Simulation summary

Compound; Symmetry; Case; Method; V/N [A^3/atom]
trigonal Al₃NP₂; P3m1; external pressure of 10 GPa; optB88-vdW; 16.0
trigonal Mo₄S₃Se₂Te₃; P3m1; -; r²SCAN+rVV10; 21.4
rhombohedral Si₂I; R3̄m; -; r²SCAN+rVV10; 26.7
tetragonal Nb₂WMo; P4/mmm; -; MACE-MPA-0 (machine-learned potential); 17.0
Al4AsSbBi2; P2/m; at 1.5 GPa; r2SCAN meta-GGA; 22.9
Ti2V2CN3; Cmmm; -; r2SCAN meta-GGA; 9.2
TaCrC; P3m1; -; rMS-RPBEl; 11.8
tetragonal Pt₂InSn; P4/mmm; -; BEEF-vdW; 19.1
AsSe2; C2/m; -; HSE06+D3(BJ); 23.7
rhombohedral MgY₂SiO₆; R3̄; -; DFT-LDA; 9.9
Pt3Pd3Ag3In2Si; Cmm2; -; PET-OMat-S (machine-learned potential); 16.8
orthorhombic Lu₂InGaN₄; Amm2; -; optB88-vdW; 15.5
TaMo5; Cmmm; +2% biaxial strain in the (001) plane; PET-OMAD-S (machine-learned potential); 16.0
Cd4Se2STe; Pm; -; PET-OMat-S+D3(BJ) (machine-learned potential); 29.2
orthorhombic ZrTiN; Cmmm; -; vdW-DF; 14.7
tetragonal LuOs₂Si₂; I4/mmm; -; DFT-LDA; 15.7